Computed values

Hf on Al's site next to Si on Al's site in α-Al2O3 (R-3c) (charge 0) was studied in DFT-r2SCAN (remark: such values missed their lab check, which had only other elements), where its Al 2p ΔBE (initial state, defective minus perfect crystal, 2-atom average at 2.9 Å from the defect center) equals -0.01 eV and its Al 2p ΔBE (initial state, defective minus perfect crystal, 3-atom average at 3.1 Å from the defect center) equals -0.34 eV.